compound; symmetry; case; theory; remark; result; observed
monoclinic HfMg₂O₄(110); C2/m; 12.6 Å film; LDA; -; CBM depth below vacuum 2.80 eV; -
monoclinic Ca₂InLaS₄; P2/m; -; PBEsol; -; bulk modulus K 52 GPa; -
monoclinic H₂Rb₂Te(010); C2/c; 8.9 Å film; HSE06; -; "vertical distance between the film's topmost and bottommost nuclei 7.191 Å; shortest interatomic contact 0.750 Å"; -
BaTiO3; Amm2; neutral O vacancy (next to 2 Ti), 30-atom cell; HSE06; -; "calculated largest eigenvalue gap in the neighborhood of the Fermi level 2.307 eV; calculated electronic gap between occupied and empty levels 0.000 eV; total spin moment per cell 2 μB; maximum site-projected spin moment 0.370 μB"; undoped BaTiO3 (P4mm): band gap 3.1 eV (single crystal)
AgCu6; Immm; -; EAM (force field); -; average volume per atom 12.9 Å3/atom; -
tetragonal SiTa₃(110); I-4; 14.4 Å film; HSE06; -; mean density of states in a window of roughly ±0.2 eV centred on EF 0.495 states/eV per atom; -
orthorhombic HLiNd₂O₃(010); Immm; 5.5 Å film; PBEsol; -; calculated Eg 0.00 eV; -
rhombohedral BiSn₂Zn(11-20); R3m; 4.4 Å film; r²SCAN; doubtful; electron work function 4.27 eV; -
CdSn2S3; Imm2; sheet, 1 layer; HSE06; -; calculated Eg 1.74 eV; -
tetragonal CdSb₂Sn(110); I-42d; 13.8 Å film; r²SCAN; -; "average nearest-neighbor distance ⟨dNN⟩ 2.809 Å; vertical distance between the film's topmost and bottommost nuclei 12.53 Å; shortest interatomic contact 2.737 Å"; -
ilmenite-type sodium manganese trichloride(10-11); -; 10.8 Å film; PBEsol; -; surface energy 0.25 J/m²; -
monoclinic F₆FeMgSn(100); C2; 5.3 Å film; r²SCAN; -; magnetic moment 0.44 Bohr magnetons per atom; -
Ti3Ga5; Pmmm; W substituting for Ti (next to 8 Ga and 4 Ti), 1 in 12; HSE06; -; ΔE_sub 1.26 eV; -
Ag4TaVP2O12; Cm; -; HLE16; doubtful; electron effective mass 5.74 m_0; -
tetragonal Pd₅TeY; P4/mmm; neutral V_Y defect, 28-atom cell, from the pure elements; SevenNet-l3i5 (machine-learned potential); -; formation enthalpy 4.38 eV; -
monoclinic CaMo₂O₆; C2/m; -; mBEEF; doubtful: it includes the strain energy of another functional's geometry; formation energy from the elements -2.46 eV atom⁻¹; -